Relaxed structures from a DFT study of interstitial C at the threading mixed (a+c) dislocation in AlN (P63mc)

They can include metastable forms and reference structures, such as a clean host or a free molecule. Learned potentials proposed many of the starting structures, and made any amorphous part.

The defect in the dipole's cell (Al336CN336, charge -2), relaxed in r2SCAN:
673
Lattice="18.421 -18.8895 1.8583 18.7425 18.8895 -2.6399 0 0 9.9566" pbc="T T T"
N 22.877 11.661 -1.522
N 16.651 11.822 -1.496
Al 27.473 7.234 -1.376
N 19.801 11.73 -1.411
N 15.443 14.735 -1.264
Al 25.922 9.849 -1.247
Al 13.465 9.975 -1.245
N 21.578 14.392 -1.235
Al 24.436 7.192 -1.068
N 18.516 14.473 -1.15
Al 26.094 4.536 -1.032
Al 15.098 7.227 -1.049
Al 22.861 9.872 -0.987
Al 16.61 9.981 -0.996
Al 24.448 12.52 -0.994
Al 15.11 12.854 -1.021
Al 18.245 7.244 -0.911
Al 21.361 7.211 -0.915
Al 19.761 9.922 -0.896
Al 27.986 1.932 -0.815
Al 16.834 4.533 -0.826
Al 19.962 4.531 -0.789
Al 23.051 4.51 -0.85
Al 21.389 12.585 -0.795
Al 18.273 12.655 -0.77
N 17.419 17.259 -0.798
Al 24.88 1.822 -0.697
Al 31.459 1.065 -0.605
Al 18.685 1.832 -0.601
Al 21.78 1.82 -0.627
Al 26.665 -0.857 -0.452
Al 29.651 -0.71 -0.482
Al 34.546 1.112 -0.538
Al 20.113 15.32 -0.502
Al 17.059 15.454 -0.448
N 31.93 4.742 -0.211
Al 18.996 18.076 -0.153
Al 28.465 -3.574 -0.118
Al 9.453 0.452 -0.058
Al 33.414 3.721 -0.03
N 7.098 4.396 -0.015
Al 6.575 0.781 0.083
Al 3.527 0.887 0.115
Al 13.166 -3.677 0.246
Al 30.222 -6.202 0.284
N 8.812 7.052 0.258
N 10.347 9.824 0.349
Al 5.436 3.538 0.408
N 28.981 4.651 0.378
N 10.376 4.249 0.456
N 27.436 7.244 0.507
Al 8.626 3.424 0.6
N 11.957 7.094 0.594
N 25.887 9.876 0.639
Al 11.748 -6.372 0.728
N 8.712 -4.673 0.655
Al 30.577 3.888 0.73
Al 7.177 6.186 0.683
N 13.502 9.953 0.668
N 7.156 -7.28 0.816
N 24.419 7.199 0.82
N 13.678 4.41 0.932
N 26.077 4.532 0.851
Al 29.018 6.392 0.944
N 15.118 7.207 0.866
N 22.845 9.888 0.907
N 16.644 9.962 0.915
N 24.406 12.56 0.895
Al 10.236 -9.024 1.003
Al 10.263 -3.879 1.016
N 23.058 4.502 1.046
Al 10.355 6.109 0.999
N 18.262 7.23 0.994
N 21.365 7.208 0.983
N 19.768 9.925 1.008
N 15.159 12.822 0.954
N 27.98 1.909 1.079
N 16.855 4.508 1.083
N 19.978 4.516 1.114
Al 11.915 8.966 1.097
Al 27.461 8.996 1.071
N 21.371 12.609 1.105
N 18.29 12.666 1.138
Al 8.728 -6.422 1.225
N 5.827 -4.578 1.198
N 24.888 1.805 1.204
Al 13.472 11.839 1.178
N 32.831 -1.49 1.285
N 31.454 1.325 1.285
N 12.505 1.613 1.32
N 15.607 1.771 1.296
N 18.702 1.811 1.302
N 21.795 1.803 1.275
Al 25.989 6.318 1.328
N 26.666 -0.872 1.446
N 29.614 -0.638 1.385
N 34.564 1.142 1.357
Al 27.664 3.701 1.403
Al 13.552 6.265 1.37
Al 24.4 8.973 1.389
Al 15.054 9.05 1.394
N 20.097 15.357 1.398
N 7.814 -1.974 1.523
N 20.507 -0.9 1.503
N 23.588 -0.907 1.47
Al 12.159 3.444 1.518
Al 22.929 6.3 1.546
Al 16.671 11.769 1.545
N 17.098 15.455 1.453
N 11.326 -1.33 1.642
N 14.348 -0.987 1.632
N 17.427 -0.907 1.553
Al 24.637 3.613 1.637
Al 16.706 6.333 1.564
Al 19.832 6.325 1.619
Al 18.198 9.041 1.558
Al 21.317 8.998 1.558
Al 22.9 11.651 1.565
N 22.337 -14.382 1.733
N 19.206 -3.601 1.733
N 22.28 -3.615 1.685
N 25.365 -3.611 1.702
N 1.712 -1.76 1.75
N 4.765 -1.831 1.65
Al 15.323 3.594 1.692
Al 21.558 3.613 1.736
Al 19.813 11.707 1.672
N 18.973 18.116 1.738
N 19.232 -14.303 1.772
N 20.898 -6.312 1.849
N 24.002 -6.337 1.847
Al 7.386 -3.752 1.756
N 28.457 -3.549 1.785
Al 32.357 -3.257 1.788
Al 34.405 -0.662 1.83
N 9.424 0.482 1.803
Al 26.505 0.962 1.839
Al 18.454 3.626 1.753
N 33.401 3.803 1.84
N 16.16 -14.242 1.944
N 24.063 -11.755 1.914
N 20.926 -11.677 1.883
N 22.517 -9.027 1.908
N 27.122 -6.328 1.946
N 16.151 -3.621 1.862
Al 31.379 -0.541 1.908
Al 20.286 0.914 1.95
Al 23.385 0.91 1.906
Al 29.588 1.276 1.897
Al 18.548 14.435 1.924
Al 21.583 14.365 1.856
Al 18.886 -17.909 2.037
N 17.829 -11.625 2.005
N 25.648 -9.072 1.99
N 19.408 -8.981 1.961
N 17.816 -6.293 1.959
Al 4.41 -3.637 2.022
N 6.583 0.821 1.971
Al 14.13 0.845 2
N 3.547 0.915 2.012
Al 17.198 0.911 1.973
Al 15.563 14.55 1.982
N 13.14 -3.753 2.11
Al 22.085 -1.798 2.143
Al 25.179 -1.783 2.125
Al 28.289 -1.707 2.119
Al 33.051 2.022 2.108
N 16.329 -8.957 2.151
N 14.758 -6.33 2.197
N 30.263 -6.291 2.204
Al 19.005 -1.79 2.188
Al 11.183 0.523 2.181
Al 20.441 17.106 2.192
Al 20.745 -15.27 2.259
N 14.771 -11.57 2.287
Al 20.769 -4.503 2.347
Al 23.855 -4.514 2.331
Al 15.94 -1.812 2.277
Al 6.373 -1.014 2.312
N 5.459 3.573 2.314
Al 17.413 17.217 2.288
Al 17.682 -15.197 2.362
Al 22.461 -12.616 2.432
Al 17.715 -4.494 2.446
Al 26.964 -4.484 2.386
Al 30.135 -4.376 2.447
Al 12.901 -1.963 2.403
Al 9.501 -1.495 2.353
Al 3.294 -0.904 2.397
Al 19.367 -12.556 2.483
Al 24.067 -9.95 2.521
Al 20.957 -9.898 2.509
N 13.25 -8.96 2.477
Al 19.374 -7.192 2.517
Al 22.459 -7.22 2.455
Al 25.576 -7.238 2.506
N 8.648 3.436 2.495
N 30.449 3.689 2.505
Al 17.88 -9.865 2.638
N 11.698 -6.336 2.607
N 7.197 6.201 2.59
Al 16.305 -12.514 2.687
N 11.716 -11.589 2.709
Al 27.199 -9.997 2.68
Al 16.324 -7.188 2.705
Al 28.704 -7.207 2.684
Al 14.704 -4.544 2.661
Al 8.21 1.594 2.665
Al 5.135 1.748 2.691
Al 2.068 1.834 2.724
N 10.14 -3.654 2.785
N 28.964 6.327 2.824
Al 14.828 -9.833 2.912
N 10.188 -8.995 2.884
Al 31.962 4.611 2.869
N 10.403 6.102 2.92
Al 13.279 -7.202 3.031
Al 7.095 4.363 3.049
N 11.94 8.929 3.014
N 27.414 8.963 2.955
Al 13.302 -12.446 3.1
N 8.677 -6.363 3.104
Al 11.696 -4.551 3.117
N 13.501 11.767 3.094
N 25.933 6.284 3.216
Al 11.773 -9.854 3.299
N 27.56 3.62 3.276
N 13.58 6.239 3.281
Al 8.78 7.051 3.32
N 15.079 9.025 3.308
N 24.361 8.957 3.28
N 12.14 3.448 3.41
N 22.887 6.278 3.443
Al 10.315 9.84 3.41
Al 10.249 -7.253 3.474
N 24.568 3.574 3.532
Al 10.401 4.277 3.533
Al 29.149 4.551 3.516
N 16.707 6.311 3.471
N 19.812 6.303 3.522
N 18.211 9.019 3.465
N 21.298 8.995 3.457
N 16.72 11.721 3.453
N 22.879 11.661 3.457
N 7.291 -3.663 3.621
N 15.302 3.568 3.599
N 21.509 3.582 3.637
Al 27.495 7.204 3.601
N 19.809 11.729 3.576
N 32.654 -3.137 3.677
N 34.439 -0.591 3.686
N 26.432 0.911 3.748
N 18.42 3.598 3.658
Al 11.929 7.107 3.651
Al 25.93 9.839 3.732
Al 13.45 9.929 3.719
Al 8.837 -4.631 3.772
N 31.415 -0.516 3.762
N 23.327 0.872 3.809
N 29.513 1.192 3.769
N 21.574 14.391 3.751
N 18.5 14.476 3.836
N 18.906 -17.889 3.936
Al 7.209 -7.268 3.913
N 4.356 -3.59 3.914
N 14.103 0.806 3.896
N 17.162 0.875 3.872
N 20.239 0.881 3.851
Al 26.107 4.538 3.949
Al 15.098 7.215 3.931
Al 24.443 7.19 3.912
Al 15.114 12.533 3.947
N 15.443 14.411 3.889
N 22.044 -1.831 4.043
N 25.147 -1.821 4.029
N 28.278 -1.751 4.025
N 33.057 2.079 3.979
Al 13.651 4.457 3.993
Al 16.64 9.922 4.001
Al 22.865 9.872 3.993
Al 24.45 12.517 3.986
N 18.962 -1.824 4.086
N 11.163 0.551 4.056
Al 23.054 4.511 4.129
Al 18.254 7.228 4.072
Al 21.365 7.209 4.064
Al 19.766 9.918 4.086
N 20.454 17.128 4.093
N 20.761 -15.243 4.159
N 20.733 -4.527 4.244
N 23.83 -4.541 4.233
N 15.898 -1.853 4.173
N 6.321 -0.957 4.213
Al 27.925 1.95 4.216
Al 16.835 4.529 4.153
Al 19.965 4.527 4.191
Al 18.265 12.646 4.212
Al 21.39 12.584 4.189
N 17.407 17.235 4.19
N 17.689 -15.165 4.251
N 22.467 -12.595 4.332
Al 5.848 -4.602 4.297
N 17.667 -4.524 4.338
N 26.956 -4.522 4.292
N 12.881 -2.021 4.28
N 9.443 -1.382 4.254
Al 32.892 -1.399 4.329
N 3.253 -0.855 4.294
Al 31.385 1.289 4.338
Al 24.866 1.823 4.282
N 19.363 -12.535 4.376
N 24.065 -9.95 4.426
N 20.944 -9.892 4.406
N 25.564 -7.26 4.417
N 19.341 -7.202 4.411
N 22.438 -7.232 4.357
N 30.122 -4.475 4.447
Al 12.506 1.683 4.391
Al 15.592 1.804 4.371
Al 18.684 1.83 4.378
Al 21.777 1.818 4.352
N 17.854 -9.856 4.529
N 14.638 -4.58 4.545
Al 23.583 -0.889 4.548
Al 26.677 -0.849 4.521
Al 29.681 -0.612 4.473
Al 34.557 1.106 4.468
Al 20.093 15.32 4.484
N 16.289 -12.486 4.572
N 27.21 -10.014 4.592
N 16.276 -7.203 4.592
N 28.701 -7.25 4.6
Al 7.761 -2.048 4.625
Al 17.415 -0.883 4.632
Al 20.496 -0.883 4.581
N 8.162 1.66 4.554
N 5.102 1.796 4.587
N 2.038 1.876 4.62
Al 16.997 15.437 4.559
Al 17.415 -16.967 4.664
Al 4.738 -1.861 4.73
Al 11.297 -1.212 4.74
Al 14.336 -0.944 4.71
N 31.849 4.685 4.732
Al 22.35 -14.41 4.81
N 14.783 -9.844 4.798
Al 19.2 -3.586 4.814
Al 22.274 -3.6 4.761
Al 25.371 -3.595 4.77
Al 28.501 -3.552 4.835
Al 18.982 18.072 4.82
Al 19.257 -14.34 4.859
N 13.218 -7.231 4.915
Al 20.893 -6.301 4.928
Al 23.99 -6.324 4.921
Al 16.152 -3.598 4.949
Al 9.454 0.452 4.92
Al 16.208 -14.285 5.038
N 13.247 -12.481 4.971
Al 24.054 -11.762 4.985
Al 20.934 -11.689 4.963
Al 19.416 -8.981 5.043
Al 22.511 -9.023 4.983
Al 17.821 -6.284 5.044
Al 27.1 -6.307 5.023
N 11.606 -4.632 4.986
Al 33.394 3.741 4.954
N 7.095 4.395 4.962
Al 17.856 -11.642 5.091
Al 25.627 -9.063 5.058
Al 31.695 -3.705 5.148
Al 6.576 0.782 5.061
Al 3.53 0.886 5.095
N 11.723 -9.882 5.181
Al 16.349 -8.965 5.242
Al 13.165 -3.679 5.225
N 8.808 7.046 5.234
Al 14.777 -6.315 5.294
Al 30.215 -6.271 5.252
N 10.335 9.809 5.317
Al 14.812 -11.615 5.391
N 10.189 -7.286 5.354
Al 5.434 3.537 5.386
N 10.371 4.243 5.431
N 29.053 4.541 5.38
N 27.45 7.213 5.476
Al 13.289 -8.985 5.573
N 8.712 -4.677 5.633
Al 8.623 3.421 5.577
N 11.945 7.074 5.569
N 13.459 9.884 5.637
N 25.891 9.866 5.616
Al 11.748 -6.376 5.708
Al 7.173 6.183 5.66
Al 14.587 14.502 5.716
Al 11.779 -11.638 5.818
N 7.159 -7.287 5.795
N 26.104 4.508 5.835
N 15.117 7.196 5.844
N 24.427 7.192 5.801
N 14.964 12.579 5.805
Al 30.623 3.666 5.887
N 13.678 4.405 5.91
Al 29.031 6.321 5.901
N 22.842 9.889 5.887
N 16.628 9.964 5.911
N 24.398 12.557 5.874
Al 10.242 -9.033 5.985
Al 10.262 -3.882 5.997
N 23.064 4.5 6.024
Al 10.348 6.098 5.978
N 18.261 7.233 5.977
N 21.365 7.211 5.962
Al 27.465 8.972 6.043
N 19.756 9.934 5.987
N 32.862 -1.349 6.136
N 28.001 1.831 6.117
N 31.25 1.835 6.098
N 16.856 4.507 6.062
N 19.981 4.517 6.093
Al 11.889 8.93 6.085
N 21.347 12.611 6.086
N 18.217 12.679 6.118
Al 8.73 -6.426 6.205
N 5.826 -4.58 6.178
N 24.89 1.795 6.185
Al 13.375 11.72 6.197
N 12.504 1.61 6.299
N 15.607 1.77 6.275
N 18.703 1.811 6.281
N 21.796 1.803 6.254
Al 13.548 6.258 6.349
Al 26.002 6.301 6.306
N 23.59 -0.909 6.447
N 26.673 -0.889 6.419
N 29.741 -0.781 6.369
N 34.54 1.189 6.356
Al 27.694 3.646 6.396
Al 15.039 9.038 6.375
Al 24.401 8.969 6.366
N 20.017 15.356 6.382
N 7.813 -1.976 6.502
N 17.427 -0.907 6.532
N 20.507 -0.9 6.481
Al 12.158 3.441 6.497
Al 16.706 6.332 6.544
Al 22.931 6.3 6.524
Al 21.31 9.004 6.536
Al 18.185 9.05 6.542
Al 22.886 11.655 6.544
Al 16.571 11.808 6.543
N 16.925 15.538 6.537
N 17.402 -16.915 6.556
N 4.764 -1.832 6.63
N 11.325 -1.332 6.621
N 14.347 -0.988 6.611
Al 24.645 3.606 6.613
Al 19.832 6.327 6.599
Al 19.771 11.724 6.644
N 22.334 -14.384 6.711
Al 7.384 -3.753 6.735
N 19.205 -3.602 6.711
N 22.279 -3.616 6.661
N 25.361 -3.619 6.67
N 28.441 -3.587 6.728
Al 15.323 3.593 6.671
Al 18.455 3.626 6.732
Al 21.561 3.613 6.715
N 18.966 18.139 6.712
N 19.228 -14.306 6.751
N 20.896 -6.312 6.827
N 23.998 -6.34 6.825
N 16.15 -3.623 6.84
Al 34.352 -0.634 6.801
N 9.423 0.481 6.781
Al 26.501 0.939 6.832
N 33.375 3.85 6.836
Al 21.536 14.372 6.828
N 16.155 -14.239 6.924
N 24.06 -11.757 6.892
N 20.923 -11.678 6.861
N 19.405 -8.982 6.939
N 22.514 -9.028 6.886
N 17.813 -6.295 6.938
N 27.111 -6.339 6.931
Al 20.286 0.914 6.928
Al 23.385 0.908 6.886
Al 29.684 1.087 6.86
Al 18.419 14.453 6.919
Al 18.887 -17.92 7.015
N 17.825 -11.626 6.982
N 25.641 -9.076 6.967
Al 4.405 -3.638 7.004
N 31.423 -3.532 6.977
N 6.582 0.819 6.95
Al 14.13 0.843 6.979
N 3.544 0.914 6.992
Al 17.199 0.91 6.951
N 16.322 -8.964 7.13
N 30.241 -6.338 7.145
N 13.137 -3.755 7.09
Al 22.084 -1.799 7.12
Al 25.176 -1.791 7.102
Al 28.272 -1.742 7.079
Al 31.34 -1.557 7.075
Al 32.957 2.059 7.051
Al 20.742 -15.273 7.237
N 14.755 -6.333 7.176
Al 19.005 -1.791 7.166
Al 11.182 0.522 7.16
Al 20.419 17.111 7.167
Al 17.676 -15.202 7.34
N 14.755 -11.589 7.272
Al 20.768 -4.503 7.325
Al 23.85 -4.516 7.309
Al 15.94 -1.813 7.255
Al 9.499 -1.495 7.331
Al 6.371 -1.015 7.291
N 5.458 3.571 7.292
C 15.423 15.398 7.27
Al 17.396 17.275 7.267
Al 22.458 -12.618 7.411
Al 22.456 -7.222 7.435
Al 17.713 -4.495 7.425
Al 26.942 -4.491 7.376
Al 12.901 -1.965 7.381
Al 3.29 -0.906 7.378
Al 19.364 -12.558 7.461
Al 24.063 -9.953 7.5
Al 20.955 -9.899 7.488
N 13.243 -8.967 7.455
Al 19.372 -7.193 7.496
Al 25.567 -7.245 7.493
N 8.646 3.434 7.473
Al 17.878 -9.866 7.617
N 11.694 -6.339 7.585
Al 14.702 -4.546 7.64
Al 29.973 -4.478 7.608
Al 8.209 1.593 7.644
N 7.197 6.198 7.568
Al 16.302 -12.514 7.668
N 11.709 -11.603 7.691
Al 27.19 -10.006 7.659
Al 16.321 -7.192 7.683
Al 28.685 -7.232 7.684
Al 5.133 1.747 7.669
Al 2.061 1.832 7.701
N 30.432 3.852 7.67
N 10.135 -3.658 7.766
N 28.928 6.39 7.781
Al 14.819 -9.844 7.89
N 10.188 -9.002 7.864
Al 31.969 4.699 7.883
N 10.405 6.101 7.901
N 27.403 8.981 7.929
Al 13.275 -7.207 8.01
Al 7.095 4.362 8.028
N 11.946 8.931 8.004
Al 13.277 -12.501 8.064
N 8.673 -6.366 8.083
Al 11.693 -4.554 8.097
N 13.499 11.805 8.123
N 25.929 6.285 8.197
Al 11.769 -9.868 8.281
N 27.551 3.612 8.262
N 13.582 6.24 8.259
Al 8.78 7.048 8.299
N 15.072 9.036 8.286
N 24.357 8.958 8.258
N 12.141 3.447 8.389
N 16.704 6.316 8.449
N 22.882 6.278 8.42
N 18.191 9.048 8.446
N 21.292 8.997 8.434
Al 10.318 9.835 8.396
Al 10.245 -7.259 8.453
N 24.563 3.571 8.507
Al 10.405 4.28 8.515
Al 29.063 4.654 8.483
N 19.805 6.311 8.5
N 7.28 -3.665 8.6
N 15.303 3.57 8.577
N 18.419 3.601 8.636
N 21.507 3.584 8.615
Al 11.936 7.114 8.634
N 34.398 -0.567 8.681
N 26.453 0.903 8.732
Al 8.829 -4.634 8.751
N 31.427 -0.847 8.821
N 20.24 0.882 8.829
N 23.332 0.874 8.788
N 29.611 1.099 8.754
N 18.892 -17.888 8.913
Al 7.205 -7.274 8.89
N 4.33 -3.591 8.895
N 14.104 0.807 8.874
N 17.163 0.876 8.85
N 33 2.048 8.947
N 22.039 -1.83 9.021
N 25.132 -1.821 9.005
N 28.235 -1.784 8.986
N 11.162 0.551 9.034
Al 13.653 4.459 8.971
N 20.758 -15.244 9.137
N 18.96 -1.823 9.064
N 17.685 -15.156 9.229
N 20.728 -4.527 9.222
N 23.811 -4.542 9.211
N 15.898 -1.851 9.15
N 9.441 -1.383 9.232
N 6.315 -0.958 9.192
N 22.467 -12.596 9.311
N 22.437 -7.233 9.336
Al 5.832 -4.602 9.275
N 17.667 -4.521 9.316
N 26.895 -4.521 9.279
N 12.881 -2.019 9.258
N 3.242 -0.856 9.274
Al 15.593 1.805 9.349
N 19.364 -12.532 9.354
N 24.066 -9.952 9.405
N 20.945 -9.891 9.385
N 25.562 -7.265 9.399
N 19.342 -7.201 9.39
N 29.9 -4.584 9.417
Al 33.013 -1.624 9.386
Al 12.506 1.684 9.369
N 17.857 -9.852 9.507
N 14.639 -4.578 9.522
Al 23.577 -0.888 9.527
N 8.161 1.659 9.533
Al 17.402 -16.954 9.645
N 16.294 -12.474 9.552
N 27.21 -10.024 9.572
N 28.7 -7.284 9.591
N 16.279 -7.197 9.569
Al 7.757 -2.048 9.603
Al 17.415 -0.881 9.61
Al 20.493 -0.881 9.559
N 5.101 1.796 9.565
N 2.036 1.881 9.597
Al 22.265 -3.599 9.741
Al 4.729 -1.862 9.708
Al 11.296 -1.211 9.717
Al 14.336 -0.943 9.688
Al 22.349 -14.411 9.788
Al 19.256 -14.337 9.836
N 14.788 -9.825 9.772
Al 19.198 -3.584 9.793
Al 25.344 -3.593 9.755
N 13.251 -12.431 9.941
Al 20.936 -11.689 9.941
N 13.219 -7.224 9.893
Al 20.894 -6.3 9.906
Al 23.991 -6.323 9.898
Al 16.153 -3.596 9.926
Al 16.205 -14.274 10.015
Al 24.055 -11.763 9.963
Al 25.63 -9.065 10.037
Al 19.419 -8.979 10.021
Al 22.512 -9.023 9.962
Al 17.824 -6.281 10.022
Al 27.113 -6.305 9.991
N 11.608 -4.629 9.965
Al 17.861 -11.638 10.07
N 11.721 -9.862 10.161
Al 16.355 -8.957 10.218
N 10.187 -7.278 10.332
Al 14.779 -6.312 10.27
Al 14.819 -11.59 10.359
Al 13.291 -8.976 10.549
Al 11.766 -11.618 10.782
N 17.397 -16.905 11.538
